compound & space group & method & result \\
\hline
monoclinic Cu$_{2}$MnSnTeSe$_{3}$ & Cm, #8 & r2SCAN+rVV10 & stiffness coefficient c$_{44}$ 27.6 GPa; stiffness coefficient c$_{55}$ 28.3 GPa; stiffness coefficient c$_{66}$ 11.4 GPa; stiffness coefficient c$_{15}$ 0.9 GPa; stiffness coefficient c$_{25}$ 0.7 GPa; stiffness coefficient c$_{35}$ 1.3 GPa \\
hexagonal Ta$_{3}$SbS$_{8}$ & P6$_{3}$mc, #186 & r2SCAN meta-GGA & optical absorption per unit volume of a small spherical particle in water between 400 and 700 nm 15 μm²/μm³; optical absorption per unit volume of a small spherical particle in water between 700 and 1350 nm 8.7 μm²/μm³ \\
Pb2BiFeO6 & C2/m & r2SCAN+U & Pb-site V$_{zz}$ -5.36 ×10²¹ V/m²; Pb quadrupolar asymmetry parameter η$_{Q}$ 0.22; Bi-site V$_{zz}$ -7.66 ×10²¹ V/m²; Bi quadrupolar asymmetry parameter η$_{Q}$ 0.47; Bi NQCC (absolute value) 78.1 MHz; highest-frequency Bi NQR line 12.8 MHz \\
tetragonal Ga$_{2}$BiAs & P-4m2, #115 & r2SCAN+rVV10 & reflectivity (450 nm) 40 %; reflectivity (550 nm) 40 %; reflectivity (633 nm) 40 %; reflectivity (650 nm) 41 % \\
orthorhombic CuScTiS$_{4}$ & Imma, #74 & HSE06 hybrid DFT & calculated band gap E$_{g}$ 0.33 eV \\
orthorhombic AgCrF$_{4}$ & Pmna, #53 & HSE06 hybrid DFT & calculated smallest direct gap 4.44 eV \\
tetragonal Y$_{2}$BiSb & I4$_{1}$/amd, #141 & r2SCAN+rVV10 & Sb-site V$_{zz}$ -1.24 ×10²¹ V/m²; Sb quadrupolar asymmetry parameter η$_{Q}$ 0.00; Sb NQCC (absolute value) 16.3 MHz; highest-frequency Sb NQR line 4.89 MHz \\
hexagonal ScCd$_{3}$ & P6$_{3}$/mmc, #194 & r2SCAN meta-GGA & interband part of Im ε(ω) at a photon energy of 3 eV 9.2; interband part of Im ε(ω) at a photon energy of 5 eV 6.3 \\
tetragonal Y$_{2}$Rh$_{5}$AgGe$_{2}$ & P4/mbm, #127 & r2SCAN meta-GGA & CIELAB lightness L* 80; CIELAB a* 0.00; colour coordinate b* 10; CIELAB chroma 10 \\
orthorhombic CuAg$_{14}$Zn & Amm2, #38 & r2SCAN meta-GGA & copper 3d density of states at the Fermi energy per eV per copper atom 0.092; silver 4d density of states at the Fermi energy per eV per silver atom 0.042; zinc 3d density of states at the Fermi energy per eV per zinc atom 0.005 \\
hexagonal Hg$_{4}$OF$_{6}$ & P6$_{3}$mc, #186 & r2SCAN meta-GGA & in-plane (ab) hole effective mass 5.5 m₀; m$_{h}$* along c 3.6 m₀ \\
hexagonal Zr$_{2}$Ni$_{3}$Si & P6$_{3}$/mmc, #194 & r2SCAN meta-GGA & interband part of Im ε(ω) at a photon energy of 0.5 eV 85; interband part of Im ε(ω) at a photon energy of 0.75 eV 62; interband part of Im ε(ω) at a photon energy of 1 eV 50; interband part of Im ε(ω) at a photon energy of 1.25 eV 29; interband part of Im ε(ω) at a photon energy of 1.5 eV 31; interband part of Im ε(ω) at a photon energy of 2 eV 27 \\